Relaxed structures from a DFT study of AlH(CH3)2 adsorbed on Al/Ni-terminated NiAl(110) precovered with 2.4 (Cp) per nm²

They can include metastable forms and reference structures, such as a clean host or a free molecule. Learned potentials proposed many of the starting structures, and made any amorphous part.

A slab (Al57C22H27Ni56), relaxed in rev-vdW-DF2 with the first 56 atoms held:
162
Lattice="14.112 0 0 -4.704 11.6418 0 0 0 25" pbc="T T F"
Ni 0 0 6
Ni 7.056 0 6
Al 4.704 0.832 6
Al 11.76 0.832 6
Ni 2.352 1.663 6
Ni 9.408 1.663 6
Al 0 2.495 6
Al 7.056 2.495 6
Ni 4.704 3.326 6
Ni 11.76 3.326 6
Al 2.352 4.158 6
Al 9.408 4.158 6
Ni 0 4.989 6
Ni 7.056 4.989 6
Al -2.352 5.821 6
Al 4.704 5.821 6
Ni 2.352 6.652 6
Ni 9.408 6.652 6
Al 0 7.484 6
Al 7.056 7.484 6
Ni -2.352 8.316 6
Ni 4.704 8.316 6
Al 2.352 9.147 6
Al 9.408 9.147 6
Ni 0 9.979 6
Ni 7.056 9.979 6
Al -2.352 10.81 6
Al 4.704 10.81 6
Ni 3.528 0 8.037
Ni 10.584 0 8.037
Al 1.176 0.832 8.037
Al 8.232 0.832 8.037
Ni 5.88 1.663 8.037
Ni 12.936 1.663 8.037
Al 3.528 2.495 8.037
Al 10.584 2.495 8.037
Ni 1.176 3.326 8.037
Ni 8.232 3.326 8.037
Al -1.176 4.158 8.037
Al 5.88 4.158 8.037
Ni 3.528 4.989 8.037
Ni 10.584 4.989 8.037
Al 1.176 5.821 8.037
Al 8.232 5.821 8.037
Ni -1.176 6.652 8.037
Ni 5.88 6.652 8.037
Al 3.528 7.484 8.037
Al 10.584 7.484 8.037
Ni 1.176 8.316 8.037
Ni 8.232 8.316 8.037
Al -1.176 9.147 8.037
Al 5.88 9.147 8.037
Ni -3.528 9.979 8.037
Ni 3.528 9.979 8.037
Al 1.176 10.81 8.037
Al 8.232 10.81 8.037
Al 4.688 0.811 10.012
Ni 2.33 1.685 10.032
Al 9.399 4.141 10.046
Al -2.354 5.827 10.008
Ni 2.386 6.635 10.042
Ni 9.409 6.662 9.987
Al 0.002 7.484 10.018
Al 9.428 9.147 10.046
Al 2.35 9.153 10.028
Ni 7.06 9.959 9.987
Al 4.706 10.807 10.016
Al 11.782 0.843 10.079
Ni 9.418 1.663 10.13
Al -0.004 2.483 10.135
Al 7.085 2.49 10.07
Ni 11.782 3.324 10.124
Ni 4.725 3.353 10.064
Al 2.364 4.163 10.078
Ni -0.021 4.934 10.075
Ni 7.041 4.967 10.146
Al 4.727 5.822 10.133
Al 7.054 7.463 10.07
Ni -2.346 8.341 10.101
Ni 4.739 8.299 10.051
Al -2.357 10.788 10.08
Ni 2.339 11.638 10.06
Ni 9.403 11.627 10.102
Ni -0.007 9.971 10.158
Ni 5.847 1.586 11.905
Ni 10.605 4.986 11.909
Ni -1.193 6.676 11.914
Ni 1.187 8.311 11.942
Ni 3.546 9.964 11.934
Ni 5.833 11.624 11.943
Al 3.571 2.445 12.038
Al 1.115 5.872 12.024
Ni 8.28 8.336 11.986
Ni -1.124 11.614 11.979
Al 1.231 0.776 12.07
Ni 8.298 3.308 12.08
Ni 1.28 3.353 12.116
Ni 3.444 5.058 12.136
Al 8.306 5.863 12.064
Al 10.584 7.41 12.113
Al 3.522 7.537 12.072
Al 5.9 9.196 12.118
Ni -3.576 9.933 12.142
Al 8.139 10.757 12.07
Al 8.216 0.763 12.195
Ni 12.988 1.535 12.189
Al 10.619 2.453 12.199
Al 5.907 4.076 12.163
Al -1.216 4.239 12.221
Ni 5.948 6.743 12.166
Al -1.177 9.103 12.319
Al 1.217 10.774 12.29
H -3.477 10.167 13.687
C 0.132 1.487 14.034
C 1.251 2.458 14.037
C 3.696 6.093 14.042
C 0.683 3.77 14.143
C 4.062 4.702 14.104
C 4.952 6.886 14.081
C 13.023 2.236 14.174
C 8.496 3.131 14.25
C -0.772 3.664 14.245
C 5.527 4.592 14.184
C 6.044 5.968 14.164
Al 9.248 9.008 14.178
H 6.598 1.932 14.325
C 7.686 1.949 14.382
H 2.231 2.185 14.435
H 8.132 4.139 14.438
H 0.233 0.493 14.474
H 3.416 3.946 14.548
H 1.231 4.633 14.522
H 2.772 6.48 14.477
H 4.986 7.893 14.499
C 9.844 2.736 14.597
H 7.012 6.247 14.583
C -0.669 10.554 14.605
H -1.423 11.34 14.573
H 12.156 1.809 14.661
C -0.925 9.154 14.651
C 0.733 10.748 14.73
C 8.522 0.869 14.753
H 10.644 3.452 14.786
H -1.902 8.699 14.801
H 5.911 0.068 14.901
C 9.837 1.365 14.906
H 5.969 3.862 14.867
H -1.338 4.349 14.881
H 10.776 6.9 14.911
C 0.329 8.497 14.865
C 1.333 9.466 14.918
H 7.611 11.021 14.851
H 3.509 11.485 14.934
H 0.456 7.422 14.972
H 2.398 9.28 15.047
H 10.683 0.747 15.201
C 10.009 7.562 15.344
C 8.096 10.163 15.342
H 9.169 6.909 15.646
H 7.281 9.526 15.73
H 8.662 10.534 16.215
H 10.418 8.004 16.27

A slab (Al57C22H27Ni56), relaxed in rev-vdW-DF2 with the first 56 atoms held:
162
Lattice="14.112 0 0 -4.704 11.6418 0 0 0 25" pbc="T T F"
Ni 0 0 6
Ni 7.056 0 6
Al 4.704 0.832 6
Al 11.76 0.832 6
Ni 2.352 1.663 6
Ni 9.408 1.663 6
Al 0 2.495 6
Al 7.056 2.495 6
Ni 4.704 3.326 6
Ni 11.76 3.326 6
Al 2.352 4.158 6
Al 9.408 4.158 6
Ni 0 4.989 6
Ni 7.056 4.989 6
Al -2.352 5.821 6
Al 4.704 5.821 6
Ni 2.352 6.652 6
Ni 9.408 6.652 6
Al 0 7.484 6
Al 7.056 7.484 6
Ni -2.352 8.316 6
Ni 4.704 8.316 6
Al 2.352 9.147 6
Al 9.408 9.147 6
Ni 0 9.979 6
Ni 7.056 9.979 6
Al -2.352 10.81 6
Al 4.704 10.81 6
Ni 3.528 0 8.037
Ni 10.584 0 8.037
Al 1.176 0.832 8.037
Al 8.232 0.832 8.037
Ni 5.88 1.663 8.037
Ni 12.936 1.663 8.037
Al 3.528 2.495 8.037
Al 10.584 2.495 8.037
Ni 1.176 3.326 8.037
Ni 8.232 3.326 8.037
Al -1.176 4.158 8.037
Al 5.88 4.158 8.037
Ni 3.528 4.989 8.037
Ni 10.584 4.989 8.037
Al 1.176 5.821 8.037
Al 8.232 5.821 8.037
Ni -1.176 6.652 8.037
Ni 5.88 6.652 8.037
Al 3.528 7.484 8.037
Al 10.584 7.484 8.037
Ni 1.176 8.316 8.037
Ni 8.232 8.316 8.037
Al -1.176 9.147 8.037
Al 5.88 9.147 8.037
Ni -3.528 9.979 8.037
Ni 3.528 9.979 8.037
Al 1.176 10.81 8.037
Al 8.232 10.81 8.037
Ni 7.054 0.02 10.049
Al 4.697 0.844 9.984
Ni 4.713 3.363 10.046
Ni -0.003 4.954 10.02
Al 11.752 5.828 9.989
Ni 9.402 6.67 9.98
Ni 4.712 8.32 10.048
Al 9.413 9.164 10.034
Ni 7.054 9.976 9.988
Al 4.704 10.825 10.008
Ni 0.007 0.011 10.146
Al 11.77 0.851 10.074
Ni 2.32 1.678 10.088
Ni 9.391 1.677 10.123
Al -0.001 2.487 10.137
Al 7.07 2.514 10.071
Ni 11.757 3.315 10.089
Al 2.361 4.178 10.103
Al 9.384 4.156 10.051
Ni 7.024 4.991 10.149
Al 4.703 5.839 10.144
Ni 2.358 6.666 10.075
Al -0.006 7.51 10.061
Al 7.04 7.48 10.052
Ni -2.364 8.336 10.11
Al 2.317 9.164 10.071
Ni -0.017 9.981 10.136
Al -2.377 10.797 10.088
Ni 3.619 0.033 11.916
Ni 10.511 0.024 11.95
Ni 5.821 1.643 11.91
Ni 10.614 5.006 11.908
Ni -1.256 6.642 11.922
Ni 3.569 10.027 11.93
Al 1.062 5.874 12.02
Ni 8.246 8.362 11.963
Al 3.544 2.503 12.06
Ni 8.247 3.345 12.088
Ni 1.211 3.394 12.148
Al -1.207 4.215 12.104
Al 8.301 5.88 12.055
Ni 5.981 6.76 12.142
Al 10.547 7.412 12.108
Al 3.508 7.591 12.071
Ni 1.109 8.368 12.111
Al 5.893 9.227 12.11
Ni -3.633 9.892 12.14
Al 8.126 10.822 12.069
Al 1.248 0.731 12.169
Al 8.189 0.82 12.214
Ni 12.854 1.706 12.173
Al 10.55 2.504 12.197
Al 5.862 4.114 12.173
Ni 3.389 5.157 12.187
Al 1.213 10.854 12.193
Al -1.248 9.182 12.254
H -3.475 10.008 13.693
C 3.794 6.338 14.044
C -0.896 2.736 14.086
C 0.373 3.498 14.101
C 4.02 4.913 14.135
C 5.12 7.001 14.079
C 0.884 1.196 14.194
C 13.541 1.338 14.153
C 1.435 2.545 14.153
C 5.466 4.664 14.207
C 6.112 5.981 14.168
Al 9.216 8.908 14.175
C 8.427 3.186 14.252
C 0.723 8.513 14.304
H 7.923 4.132 14.436
H 6.742 1.72 14.492
C 7.816 1.903 14.501
H 2.434 2.747 14.53
H 12.315 3.142 14.541
H 0.433 4.504 14.52
H 7.117 6.171 14.549
H 2.928 6.794 14.528
H 1.095 7.5 14.45
H 5.254 8.007 14.48
C -0.679 8.843 14.492
H 12.878 0.59 14.578
C 9.831 3.025 14.553
H 3.309 4.27 14.648
H -1.468 8.101 14.614
C 1.465 9.696 14.626
H 10.508 3.873 14.653
H 2.552 9.759 14.656
H 1.355 0.41 14.785
H 10.858 6.827 14.812
C 8.82 0.995 14.887
C 10.056 1.69 14.932
H 5.848 3.877 14.862
C -0.752 10.197 14.888
H 7.189 10.469 14.992
C 0.557 10.721 14.956
H -1.669 10.746 15.088
H 3.979 11.583 15.118
H 5.516 0.103 15.218
H 11.006 1.25 15.223
C 10.101 7.477 15.279
C 7.981 9.849 15.442
H 9.305 6.805 15.654
H 7.47 9.048 16.009
H 10.559 7.952 16.166
H 8.528 10.457 16.184

A slab (Al57C22H27Ni56), relaxed in rev-vdW-DF2 with the first 56 atoms held:
162
Lattice="14.112 0 0 -4.704 11.6418 0 0 0 25" pbc="T T F"
Ni 0 0 6
Ni 7.056 0 6
Al 4.704 0.832 6
Al 11.76 0.832 6
Ni 2.352 1.663 6
Ni 9.408 1.663 6
Al 0 2.495 6
Al 7.056 2.495 6
Ni 4.704 3.326 6
Ni 11.76 3.326 6
Al 2.352 4.158 6
Al 9.408 4.158 6
Ni 0 4.989 6
Ni 7.056 4.989 6
Al -2.352 5.821 6
Al 4.704 5.821 6
Ni 2.352 6.652 6
Ni 9.408 6.652 6
Al 0 7.484 6
Al 7.056 7.484 6
Ni -2.352 8.316 6
Ni 4.704 8.316 6
Al 2.352 9.147 6
Al 9.408 9.147 6
Ni 0 9.979 6
Ni 7.056 9.979 6
Al -2.352 10.81 6
Al 4.704 10.81 6
Ni 3.528 0 8.037
Ni 10.584 0 8.037
Al 1.176 0.832 8.037
Al 8.232 0.832 8.037
Ni 5.88 1.663 8.037
Ni 12.936 1.663 8.037
Al 3.528 2.495 8.037
Al 10.584 2.495 8.037
Ni 1.176 3.326 8.037
Ni 8.232 3.326 8.037
Al -1.176 4.158 8.037
Al 5.88 4.158 8.037
Ni 3.528 4.989 8.037
Ni 10.584 4.989 8.037
Al 1.176 5.821 8.037
Al 8.232 5.821 8.037
Ni -1.176 6.652 8.037
Ni 5.88 6.652 8.037
Al 3.528 7.484 8.037
Al 10.584 7.484 8.037
Ni 1.176 8.316 8.037
Ni 8.232 8.316 8.037
Al -1.176 9.147 8.037
Al 5.88 9.147 8.037
Ni -3.528 9.979 8.037
Ni 3.528 9.979 8.037
Al 1.176 10.81 8.037
Al 8.232 10.81 8.037
Ni -0.001 0.001 9.963
Ni 7.056 0 10.036
Al 7.062 2.504 10.004
Ni 11.747 3.314 10.042
Al 9.41 4.166 10.033
Ni 7.039 5.027 10.043
Al -2.353 5.82 10.019
Ni 2.368 6.622 10.047
Al -0.003 7.477 10.03
Ni -2.346 8.324 10.033
Al 2.344 9.139 10.002
Al 4.688 0.802 10.08
Al 11.751 0.824 10.059
Ni 2.369 1.679 10.143
Ni 9.428 1.678 10.145
Al 0.021 2.502 10.064
Ni 4.659 3.323 10.077
Al 2.346 4.146 10.143
Ni 0.005 4.964 10.061
Al 4.704 5.823 10.1
Ni 9.4 6.679 10.059
Al 7.061 7.502 10.145
Ni 4.746 8.322 10.079
Al 9.383 9.142 10.063
Ni -0.014 9.97 10.111
Ni 7.035 9.972 10.147
Al -2.342 10.821 10.057
Al 4.716 10.843 10.083
Ni 5.947 1.666 11.912
Ni 12.925 1.693 11.937
Ni 8.239 3.311 11.942
Ni 10.581 5.015 11.949
Ni -1.176 6.63 11.948
Ni 1.167 8.335 11.945
Ni -3.517 9.951 11.931
Ni 3.445 9.969 11.912
Ni 10.601 0.102 12.099
Al 1.108 0.787 12.071
Al 5.912 4.098 12.056
Al -1.241 4.18 12.116
Al 8.27 5.773 12.094
Al 1.135 5.874 12.091
Al 3.495 7.545 12.059
Al 10.644 7.463 12.117
Al 8.297 10.858 12.076
Ni -1.19 11.54 12.098
Al 8.205 0.827 12.211
Al 3.603 2.41 12.182
Ni 1.073 3.326 12.175
Ni 3.516 5.075 12.151
Ni 5.894 6.57 12.151
Ni 8.337 8.326 12.179
Al -1.171 9.062 12.198
Al 5.804 9.234 12.18
Al 1.187 10.814 12.204
Al 10.584 2.584 12.264
C 1.329 4.315 14.101
C 3.683 4.342 14.134
C 2.527 5.19 14.077
C 6.892 6.463 14.078
C 5.729 7.302 14.131
C 8.083 7.346 14.11
C 3.248 2.939 14.204
C 1.779 2.961 14.182
C 6.153 8.708 14.202
C 7.622 8.696 14.187
C 10.494 0.454 14.308
C -1.104 11.178 14.346
H 2.912 0.376 14.412
H -2.506 9.402 14.374
C 9.08 0.308 14.542
H 0.378 4.653 14.514
H 6.922 5.456 14.5
H 2.5 6.197 14.498
H 4.777 6.972 14.55
H 9.035 7.025 14.538
H 6.522 11.307 14.475
C 10.803 1.845 14.55
H 1.165 2.16 14.594
H 4.637 4.666 14.55
H 8.23 9.497 14.609
C -1.511 9.808 14.587
H 3.845 10.999 14.577
H 11.814 2.235 14.661
C 0.284 11.245 14.692
H 5.566 0.525 14.757
C 8.548 1.575 14.863
H 3.78 2.244 14.86
C 9.607 2.517 14.873
H 5.614 9.4 14.855
C -0.368 9.07 14.981
H 7.503 1.799 15.065
H 9.515 3.58 15.083
C 0.725 9.957 15.056
H -4.321 11.279 15.06
H -0.35 8 15.183
H 1.74 9.688 15.342
C -4.08 11.305 16.139
H 0.993 0.676 16.373
H -3.307 8.383 16.527
Al -2.776 9.902 16.676
H 9.077 11.183 16.682
H -0.774 11.199 17.669
C -1.406 10.364 18.012
H -0.739 9.523 18.254
H -1.882 10.689 18.953

A slab (Al57C22H27Ni56), relaxed in rev-vdW-DF2 with the first 56 atoms held:
162
Lattice="14.112 0 0 -4.704 11.6418 0 0 0 25" pbc="T T F"
Ni 0 0 6
Ni 7.056 0 6
Al 4.704 0.832 6
Al 11.76 0.832 6
Ni 2.352 1.663 6
Ni 9.408 1.663 6
Al 0 2.495 6
Al 7.056 2.495 6
Ni 4.704 3.326 6
Ni 11.76 3.326 6
Al 2.352 4.158 6
Al 9.408 4.158 6
Ni 0 4.989 6
Ni 7.056 4.989 6
Al -2.352 5.821 6
Al 4.704 5.821 6
Ni 2.352 6.652 6
Ni 9.408 6.652 6
Al 0 7.484 6
Al 7.056 7.484 6
Ni -2.352 8.316 6
Ni 4.704 8.316 6
Al 2.352 9.147 6
Al 9.408 9.147 6
Ni 0 9.979 6
Ni 7.056 9.979 6
Al -2.352 10.81 6
Al 4.704 10.81 6
Ni 3.528 0 8.037
Ni 10.584 0 8.037
Al 1.176 0.832 8.037
Al 8.232 0.832 8.037
Ni 5.88 1.663 8.037
Ni 12.936 1.663 8.037
Al 3.528 2.495 8.037
Al 10.584 2.495 8.037
Ni 1.176 3.326 8.037
Ni 8.232 3.326 8.037
Al -1.176 4.158 8.037
Al 5.88 4.158 8.037
Ni 3.528 4.989 8.037
Ni 10.584 4.989 8.037
Al 1.176 5.821 8.037
Al 8.232 5.821 8.037
Ni -1.176 6.652 8.037
Ni 5.88 6.652 8.037
Al 3.528 7.484 8.037
Al 10.584 7.484 8.037
Ni 1.176 8.316 8.037
Ni 8.232 8.316 8.037
Al -1.176 9.147 8.037
Al 5.88 9.147 8.037
Ni -3.528 9.979 8.037
Ni 3.528 9.979 8.037
Al 1.176 10.81 8.037
Al 8.232 10.81 8.037
Ni 0 0.001 9.963
Ni 7.057 -0.001 10.036
Al 7.063 2.503 10.004
Ni 11.748 3.314 10.043
Al 9.411 4.165 10.033
Ni 7.039 5.026 10.043
Al -2.352 5.82 10.019
Ni 2.368 6.62 10.047
Al -0.002 7.476 10.031
Ni -2.345 8.323 10.033
Al 2.345 9.137 10.002
Al 4.689 0.801 10.08
Al 11.752 0.824 10.059
Ni 2.369 1.678 10.142
Ni 9.429 1.677 10.145
Al 0.022 2.502 10.064
Ni 4.66 3.322 10.077
Al 2.346 4.145 10.143
Ni 0.006 4.963 10.061
Al 4.704 5.821 10.101
Ni 9.401 6.679 10.059
Al 7.062 7.501 10.145
Ni 4.747 8.321 10.079
Al 9.384 9.142 10.063
Ni -0.012 9.968 10.112
Ni 7.036 9.971 10.148
Al -2.341 10.821 10.057
Al 4.717 10.842 10.083
Ni 5.949 1.664 11.912
Ni 12.927 1.692 11.937
Ni 8.24 3.31 11.942
Ni 10.582 5.015 11.948
Ni -1.175 6.63 11.948
Ni 1.169 8.334 11.945
Ni -3.514 9.951 11.931
Ni 3.448 9.967 11.912
Ni 10.604 0.1 12.099
Al 1.111 0.785 12.072
Al 5.913 4.095 12.056
Al -1.239 4.18 12.116
Al 8.271 5.772 12.094
Al 1.136 5.873 12.091
Al 3.497 7.542 12.059
Al 10.645 7.463 12.118
Al 8.3 10.857 12.076
Ni -1.186 11.537 12.097
Al 8.208 0.826 12.211
Al 3.604 2.407 12.182
Ni 1.074 3.325 12.175
Ni 3.517 5.07 12.152
Ni 5.896 6.567 12.152
Ni 8.338 8.326 12.179
Al -1.169 9.062 12.2
Al 5.805 9.232 12.181
Al 1.191 10.812 12.206
Al 10.586 2.584 12.262
C 1.331 4.311 14.102
C 3.684 4.333 14.136
C 2.53 5.183 14.079
C 6.898 6.461 14.078
C 5.732 7.297 14.132
C 8.087 7.348 14.11
C 3.247 2.931 14.205
C 1.778 2.956 14.182
C 6.152 8.704 14.202
C 7.622 8.696 14.188
C 10.5 0.448 14.306
H 2.926 0.346 14.407
H -2.453 9.36 14.384
C -1.078 11.157 14.352
C 9.086 0.318 14.545
C 10.824 1.836 14.545
H 0.38 4.65 14.515
H 6.931 5.455 14.5
H 2.506 6.191 14.5
H 9.039 7.029 14.538
H 6.52 11.294 14.474
H 1.163 2.155 14.595
H 4.64 4.655 14.551
H 4.782 6.963 14.551
H 8.228 9.498 14.609
C -1.464 9.782 14.594
H 3.842 11.014 14.584
H 11.84 2.217 14.651
C 0.31 11.246 14.693
H 5.578 0.534 14.755
C 8.568 1.59 14.867
H 3.778 2.233 14.86
C 9.636 2.521 14.871
H 5.611 9.395 14.855
C -0.309 9.061 14.987
H 7.526 1.825 15.07
H 9.556 3.586 15.081
C 0.771 9.964 15.058
H -4.285 11.249 15.069
H -0.274 7.992 15.187
H 1.79 9.711 15.342
C -4.039 11.27 16.148
H 1.052 0.635 16.381
H -3.297 8.334 16.482
Al -2.754 9.845 16.671
H 9.12 11.161 16.695
H -0.749 11.094 17.718
C -1.395 10.257 18.033
H -0.74 9.402 18.258
H -1.875 10.562 18.978

A slab (Al56C20H20Ni56), relaxed in rev-vdW-DF2 with the first 56 atoms held:
152
Lattice="14.112 0 0 -4.704 11.6418 0 0 0 25" pbc="T T F"
Ni 0 0 6
Ni 7.056 0 6
Al 4.704 0.832 6
Al 11.76 0.832 6
Ni 2.352 1.663 6
Ni 9.408 1.663 6
Al 0 2.495 6
Al 7.056 2.495 6
Ni 4.704 3.326 6
Ni 11.76 3.326 6
Al 2.352 4.158 6
Al 9.408 4.158 6
Ni 0 4.989 6
Ni 7.056 4.989 6
Al -2.352 5.821 6
Al 4.704 5.821 6
Ni 2.352 6.652 6
Ni 9.408 6.652 6
Al 0 7.484 6
Al 7.056 7.484 6
Ni -2.352 8.316 6
Ni 4.704 8.316 6
Al 2.352 9.147 6
Al 9.408 9.147 6
Ni 0 9.979 6
Ni 7.056 9.979 6
Al -2.352 10.81 6
Al 4.704 10.81 6
Ni 3.528 0 8.037
Ni 10.584 0 8.037
Al 1.176 0.832 8.037
Al 8.232 0.832 8.037
Ni 5.88 1.663 8.037
Ni 12.936 1.663 8.037
Al 3.528 2.495 8.037
Al 10.584 2.495 8.037
Ni 1.176 3.326 8.037
Ni 8.232 3.326 8.037
Al -1.176 4.158 8.037
Al 5.88 4.158 8.037
Ni 3.528 4.989 8.037
Ni 10.584 4.989 8.037
Al 1.176 5.821 8.037
Al 8.232 5.821 8.037
Ni -1.176 6.652 8.037
Ni 5.88 6.652 8.037
Al 3.528 7.484 8.037
Al 10.584 7.484 8.037
Ni 1.176 8.316 8.037
Ni 8.232 8.316 8.037
Al -1.176 9.147 8.037
Al 5.88 9.147 8.037
Ni -3.528 9.979 8.037
Ni 3.528 9.979 8.037
Al 1.176 10.81 8.037
Al 8.232 10.81 8.037
Al 4.681 0.798 10.046
Al -2.354 5.823 10.018
Ni 2.381 6.63 10.039
Ni 9.421 6.652 9.993
Al -0.002 7.474 10.017
Al 2.352 9.15 10.024
Al 9.4 9.131 10.022
Ni 7.062 9.979 9.997
Al 4.71 10.81 10.026
Ni 7.049 0.002 10.056
Al 11.784 0.842 10.087
Ni 2.343 1.676 10.051
Ni 9.422 1.664 10.129
Al 0.002 2.484 10.138
Al 7.088 2.493 10.065
Ni 11.784 3.322 10.121
Ni 4.729 3.353 10.058
Al 9.404 4.143 10.053
Al 2.364 4.161 10.079
Ni -0.018 4.934 10.084
Ni 7.04 4.969 10.139
Al 4.725 5.824 10.133
Al 7.058 7.471 10.076
Ni -2.354 8.317 10.051
Ni 4.736 8.301 10.057
Ni -0.005 9.972 10.143
Al -2.333 10.802 10.076
Ni 9.389 11.641 10.057
Ni 5.87 1.601 11.906
Ni 10.607 5.005 11.926
Ni -1.201 6.663 11.926
Ni 1.159 8.322 11.937
Ni -3.578 9.916 11.937
Ni 3.543 9.959 11.938
Al 1.209 0.755 12.048
Al 3.579 2.459 12.021
Al 1.114 5.883 12.041
Ni 8.278 8.327 11.974
Ni 5.867 11.625 11.958
Ni 1.283 3.347 12.123
Ni 8.299 3.302 12.077
Ni 3.45 5.064 12.136
Al 8.303 5.859 12.061
Al 3.498 7.543 12.08
Al 5.905 9.204 12.118
Al 8.2 10.73 12.134
Ni -1.142 11.575 12.124
Al 8.233 0.753 12.189
Ni 12.978 1.533 12.187
Al 10.617 2.462 12.19
Al 5.911 4.085 12.16
Al -1.216 4.228 12.219
Ni 5.939 6.756 12.161
Al 10.574 7.448 12.187
Al -1.206 9.076 12.222
Al 1.227 10.765 12.227
C 0.142 1.471 14.039
C 1.251 2.454 14.041
C 3.695 6.08 14.045
C 0.67 3.759 14.146
C 4.081 4.695 14.102
C 4.939 6.89 14.08
C 13.024 2.207 14.177
C -0.784 3.637 14.245
C 5.549 4.606 14.18
C 6.045 5.99 14.16
H 6.595 1.947 14.321
C 8.513 3.106 14.262
C 7.683 1.939 14.376
H 2.233 2.205 14.446
H 8.165 4.122 14.438
C -0.921 11.147 14.375
H 3.259 0.45 14.514
H 0.253 0.475 14.478
H 3.445 3.929 14.544
H 1.208 4.628 14.525
H 2.764 6.454 14.478
H 4.958 7.9 14.492
H -2.619 9.684 14.528
C -1.543 9.857 14.513
C 9.853 2.686 14.601
H 7.009 6.286 14.576
C 8.501 0.837 14.729
H 12.16 1.77 14.66
C 0.475 10.96 14.659
H 5.89 0.123 14.819
H 10.667 3.383 14.791
C -0.537 8.912 14.822
C 9.825 1.308 14.885
H 6 3.885 14.867
H -1.359 4.319 14.876
C 0.699 9.595 14.917
H 3.469 11.454 14.889
H -0.693 7.844 14.956
H 10.667 0.669 15.144
H 1.665 9.137 15.122
